Computed values

Crystal & Symmetry & Functional & Result \\
\hline
α-AgVO$_{3}$ & - & r2SCAN meta-GGA & rms displacement at 298 K (Ag, a) 0.167 Å; rms displacement at 298 K (Ag, b) 0.177 Å; rms displacement at 298 K (Ag, c) 0.165 Å; rms displacement at 298 K (V, a) 0.140 Å; rms displacement at 298 K (V, b) 0.144 Å; rms displacement at 298 K (V, c) 0.108 Å \\
Ag$_{4}$CdGe$_{2}$S$_{7}$ & Cc, No. 9 & r2SCAN meta-GGA & rms displacement at 298 K (Ge, a) 0.106 Å; rms displacement at 298 K (Ge, b) 0.108 Å; rms displacement at 298 K (Ge, c) 0.110 Å; rms displacement at 298 K (S, a) 0.134 Å; rms displacement at 298 K (S, b) 0.139 Å; rms displacement at 298 K (S, c) 0.129 Å \\
SmBS$_{3}$ & Pna2$_{1}$, No. 33 & r2SCAN meta-GGA & rms displacement at 298 K (Sm, a) 0.099 Å; rms displacement at 298 K (Sm, b) 0.123 Å; rms displacement at 298 K (Sm, c) 0.086 Å; rms displacement at 298 K (B, a) 0.104 Å; rms displacement at 298 K (B, b) 0.102 Å; rms displacement at 298 K (B, c) 0.096 Å \\
Cu$_{2}$HgGeSe$_{2}$S$_{2}$ & Fmm2, No. 42 & r2SCAN meta-GGA & rms displacement at 298 K (S, a) 0.101 Å; rms displacement at 298 K (S, b) 0.102 Å; rms displacement at 298 K (S, c) 0.106 Å \\
CH$_{3}$CsN$_{2}$O & P2$_{1}$2$_{1}$2$_{1}$, No. 19 & r2SCAN+rVV10 & rms displacement at 298 K (Cs, a) 0.162 Å; rms displacement at 298 K (Cs, b) 0.153 Å; rms displacement at 298 K (Cs, c) 0.166 Å; rms displacement at 298 K (C, a) 0.128 Å; rms displacement at 298 K (C, b) 0.138 Å; rms displacement at 298 K (C, c) 0.139 Å \\
CsSi(P$_{2}$O$_{7}$)F & P2$_{1}$, No. 4 & r2SCAN meta-GGA & rms displacement at 298 K (F, a) 0.098 Å; rms displacement at 298 K (F, b) 0.108 Å; rms displacement at 298 K (F, c) 0.113 Å \\
Mg$_{2}$MnNbO$_{6}$ & P1, No. 1 & r2SCAN+U & rms displacement at 298 K (Nb, a) 0.058 Å; rms displacement at 298 K (Nb, b) 0.056 Å; rms displacement at 298 K (Nb, c) 0.057 Å; rms displacement at 298 K (O, a) 0.071 Å; rms displacement at 298 K (O, b) 0.070 Å; rms displacement at 298 K (O, c) 0.072 Å \\
CdAlCl$_{4}$ & P$\bar{1}$, No. 2 & r2SCAN+rVV10 & rms displacement at 298 K (Cl, a) 0.182 Å; rms displacement at 298 K (Cl, b) 0.182 Å; rms displacement at 298 K (Cl, c) 0.179 Å \\
Na$_{2}$PtF$_{6}$ & P321, No. 150 & r2SCAN meta-GGA & rms displacement at 298 K (Na, c) 0.139 Å; rms displacement at 298 K (Na, perpendicular to c) 0.134 Å; rms displacement at 298 K (Pt, c) 0.127 Å; rms displacement at 298 K (Pt, perpendicular to c) 0.110 Å; rms displacement at 298 K (F, c) 0.168 Å; rms displacement at 298 K (F, perpendicular to c) 0.151 Å \\
Mg3Te2Se & Cc & r2SCAN+rVV10 & rms displacement at 298 K (Mg, a) 0.134 Å; rms displacement at 298 K (Mg, b) 0.133 Å; rms displacement at 298 K (Mg, c) 0.135 Å; rms displacement at 298 K (Te, a) 0.125 Å; rms displacement at 298 K (Te, b) 0.124 Å; rms displacement at 298 K (Te, c) 0.127 Å \\
BaAl$_{2}$SiS$_{6}$ & P1, No. 1 & r2SCAN meta-GGA & rms displacement at 298 K (Si, a) 0.091 Å; rms displacement at 298 K (Si, b) 0.092 Å; rms displacement at 298 K (Si, c) 0.098 Å; rms displacement at 298 K (S, a) 0.109 Å; rms displacement at 298 K (S, b) 0.105 Å; rms displacement at 298 K (S, c) 0.106 Å \\
ordered ZnTe$_{0.5}$Se$_{0.5}$ & Cm, No. 8 & r2SCAN+rVV10 & rms displacement at 298 K (Se, a) 0.099 Å; rms displacement at 298 K (Se, b) 0.101 Å; rms displacement at 298 K (Se, c) 0.104 Å \\
Hg$_{2}$CdTe$_{2}$Se & Cmc2$_{1}$, No. 36 & r2SCAN+rVV10 & rms displacement at 298 K (Hg, a) 0.200 Å; rms displacement at 298 K (Hg, b) 0.211 Å; rms displacement at 298 K (Hg, c) 0.211 Å; rms displacement at 298 K (Cd, a) 0.175 Å; rms displacement at 298 K (Cd, b) 0.163 Å; rms displacement at 298 K (Cd, c) 0.161 Å \\
Cu$_{2}$Ge$_{2}$AsP$_{3}$ & C2, No. 5 & r2SCAN meta-GGA & rms displacement at 298 K (As, a) 0.091 Å; rms displacement at 298 K (As, b) 0.096 Å; rms displacement at 298 K (As, c) 0.092 Å; rms displacement at 298 K (P, a) 0.095 Å; rms displacement at 298 K (P, b) 0.094 Å; rms displacement at 298 K (P, c) 0.094 Å \\
Ag2CdGeTe3Se & Cm & r2SCAN+rVV10 & rms displacement at 298 K (Ge, a) 0.119 Å; rms displacement at 298 K (Ge, b) 0.119 Å; rms displacement at 298 K (Ge, c) 0.118 Å; rms displacement at 298 K (Te, a) 0.159 Å; rms displacement at 298 K (Te, b) 0.147 Å; rms displacement at 298 K (Te, c) 0.149 Å \\
RuSi4P4 & P1 & r2SCAN meta-GGA & rms displacement at 298 K (P, a) 0.065 Å; rms displacement at 298 K (P, b) 0.064 Å; rms displacement at 298 K (P, c) 0.064 Å \\